Task: estimate the r2SCAN+U result for La11V12O36 (#1).
Answer: net magnetization 0.00 μB per atom

Q: What does r2SCAN and r2SCAN+rVV10 give for W2MoSe4S2 (#156)?
A: The refractive index for light polarized perpendicular to the c axis is 3.767 and the n (E ∥ c) is 2.317.

Task: estimate the HSE06 + SOC result for holes in Cs2PdI2Cl4 (#139).
Answer: Seebeck coefficient S at T = 600 K and doping concentration 1e+18 cm⁻³ 695 μV/K, Seebeck coefficient S at T = 600 K and doping concentration 1e+19 cm⁻³ 498 μV/K, Seebeck coefficient S at T = 600 K and doping concentration 1e+20 cm⁻³ 307 μV/K and Seebeck coefficient S at T = 600 K and doping concentration 1e+21 cm⁻³ 144 μV/K

Q: What does r2SCAN give for MgSc2O4 (Fd-3m)?
A: The atomic volume is 11.9 Å^3/atom.

Measurements on Mg2SnO4 (Fd-3m) find a density of 4.74 g/cm³.
Task: estimate the r2SCAN result for inverse spinel Mg2SnO4 (Imma).
Answer: E_hull 10 meV per atom, cohesive energy Ec 5.08 eV atom⁻¹, crystallographic density Dx 4.76 g/cm^3 and formation energy E_f calculated with spin–orbit coupling (SOC) -2.498 eV atom⁻¹

Task: estimate the r2SCAN result for Mg2HfO4 (Fd-3m) (at 600 K).
Answer: frequency at 50% cumulative lattice thermal conductivity for 100 nm grains 90 cm^-1 and frequency at 90% cumulative lattice thermal conductivity for 100 nm grains 309 cm^-1

Task: estimate the r2SCAN result for CuV3O8 (Cm) (remark: has imaginary modes; may be too low, without LO-TO splitting).
Answer: max. phonon frequency 990 cm^-1

Q: What does r2SCAN give for Cu2Mg7O9 (#2) (remark: without LO-TO splitting)?
A: The top zone-centre optical mode is 646 cm^-1.

Q: What does HSE06 + SOC give for holes in aluminum chloride (AlCl3) (#12)?
A: The Seebeck coefficient S at T = 600 K and doping concentration 1e+18 cm⁻³ is 769 μV/K, the Seebeck coefficient S at T = 600 K and doping concentration 1e+19 cm⁻³ is 571 μV/K, the Seebeck coefficient S at T = 600 K and doping concentration 1e+20 cm⁻³ is 376 μV/K and the Seebeck coefficient S at T = 600 K and doping concentration 1e+21 cm⁻³ is 199 μV/K.

Task: estimate the r2SCAN+U result for manganese tellurite (MnTeO3) (#62) (300 K).
Answer: a-axis phonon thermal conductivity κph 2.2 W m⁻¹ K⁻¹, κ_lat (b axis) 2.8 W m⁻¹ K⁻¹ and lattice thermal conductivity κl in the c direction 2.0 W m⁻¹ K⁻¹

Q: What does r2SCAN give for HfCuGe (#139)?
A: The dν/dP of the highest-wavenumber mode is 3.0 cm-1/GPa, the γi of the highest-frequency mode is 1.86, the smallest Gruneisen parameter of phonon modes at 50 cm-1 and above is 1.4 and the bulk modulus (K) is 147 GPa.

Task: estimate the HSE06 + SOC result for n-type conduction in CdZnGe2P4 (#82).
Answer: Seebeck coefficient S at room temperature and doping concentration 1e+18 cm⁻³ -393 μV/K, Seebeck coefficient S at room temperature and doping concentration 1e+19 cm⁻³ -208 μV/K, Seebeck coefficient S at room temperature and doping concentration 1e+20 cm⁻³ -85 μV/K and Seebeck coefficient S at room temperature and doping concentration 1e+21 cm⁻³ -51 μV/K

Task: estimate the r2SCAN result for SrNb2O4 (Pbcm).
Answer: root-mean-square displacement of oxygen atoms along a at 298 K 0.066 Å, rms displacement of O along the b axis at 298 K 0.067 Å and rms displacement of O along c at 298 K 0.068 Å

Task: estimate the r2SCAN and HSE06 result for BaAg2RuF8 (#10).
Answer: ε∞ 2.72, phonon contribution to the static permittivity 5.46, real part of the refractive index 1.65, birefringence Δn 0.064, electronic zero-frequency reflectivity R(0) 0.060 and electronic part of the polarisability (αel) 16.4 Å³ per formula unit

Q: What does r2SCAN give for Pd3Te4 (#227)?
A: The SC gap is 0.059 meV, the London length λL is 65 nm, the coherence length is 1100 nm, the γ (with electron-phonon mass enhancement) is 14 mJ/(K² mol of formula units), the electronic density of states N(EF) for both spin directions is 0.60 per eV per atom and the plasma frequency is 3.6 eV.

Q: What does HSE06 + SOC give for n-type conduction in xenotime-type scandium arsenate?
A: The Seebeck coefficient S at T = 600 K and doping concentration 1e+18 cm⁻³ is -510 μV/K, the Seebeck coefficient S at T = 600 K and doping concentration 1e+19 cm⁻³ is -315 μV/K, the Seebeck coefficient S at T = 600 K and doping concentration 1e+20 cm⁻³ is -144 μV/K and the Seebeck coefficient S at T = 600 K and doping concentration 1e+21 cm⁻³ is -75 μV/K.

Q: What does HSE06 + SOC give for n-type conduction in Ba3Ir2H12 (#164)?
A: The Seebeck coefficient S at T = 900 K and doping concentration 1e+18 cm⁻³ is -750 μV/K, the Seebeck coefficient S at T = 900 K and doping concentration 1e+19 cm⁻³ is -552 μV/K, the Seebeck coefficient S at T = 900 K and doping concentration 1e+20 cm⁻³ is -353 μV/K and the Seebeck coefficient S at T = 900 K and doping concentration 1e+21 cm⁻³ is -156 μV/K.

Task: estimate the r2SCAN+U result for colquiriite-type LiCaNiF6.
Answer: Li phonon band center 356 cm^-1, Ca phonon band center 219 cm^-1, Ni phonon band center 292 cm^-1 and F phonon band center 287 cm^-1

Task: estimate the r2SCAN result for Ca2ZnWN4 (#31).
Answer: maximum Pockels coefficient r_max 1.98 pm/V, largest EO figure of merit n³r 23.8 pm/V and largest n³r divided by the dielectric constant along the field 2.02 pm/V

Q: What does HSE06 + SOC give for holes in lanthanum tantalum oxynitride (LaTaON2) (#69)?
A: The Seebeck coefficient S at T = 900 K and doping concentration 1e+18 cm⁻³ is 758 μV/K, the Seebeck coefficient S at T = 900 K and doping concentration 1e+19 cm⁻³ is 561 μV/K, the Seebeck coefficient S at T = 900 K and doping concentration 1e+20 cm⁻³ is 363 μV/K and the Seebeck coefficient S at T = 900 K and doping concentration 1e+21 cm⁻³ is 175 μV/K.

Task: estimate the r2SCAN result for Cd2Si2AsP3 (#5) (remark: signs depend on the cell's orientation).
Answer: piezoelectric modulus d14 -1.6 pC/N, piezoelectric modulus d16 -0.8 pC/N, piezoelectric modulus d21 -1.6 pC/N, piezoelectric modulus d22 0.1 pC/N, piezoelectric modulus d23 1.5 pC/N and piezoelectric modulus d25 1.0 pC/N

Task: estimate the r2SCAN result for LaTiTaO6 (#5) (remark: signs depend on the cell's orientation).
Answer: ionic contribution to the clamped EO tensor element r43 -1.24 pm/V, ionic contribution to the clamped EO tensor element r12 -0.89 pm/V, ionic contribution to the clamped EO tensor element r32 -0.60 pm/V, ionic contribution to the clamped EO tensor element r52 0.61 pm/V, ionic contribution to the clamped EO tensor element r41 0.55 pm/V and ionic contribution to the clamped EO tensor element r22 0.39 pm/V

Task: estimate the r2SCAN+rVV10 and r2SCAN result for Al(OH)2Br·2H2O (#15).
Answer: dimensionless Fröhlich coupling strength for electrons 2.35, conduction-band polaron binding energy 136 meV, electron effective mass including polaronic renormalisation 0.70 m₀ and ⟨ħω_LO⟩ 56 meV

Q: What does r2SCAN + SOC give for electrons in SbP3O9 (Cc)?
A: The Seebeck coefficient S at T = 600 K and doping concentration 1e+18 cm⁻³ is -682 μV/K, the Seebeck coefficient S at T = 600 K and doping concentration 1e+19 cm⁻³ is -484 μV/K, the Seebeck coefficient S at T = 600 K and doping concentration 1e+20 cm⁻³ is -288 μV/K and the Seebeck coefficient S at T = 600 K and doping concentration 1e+21 cm⁻³ is -106 μV/K.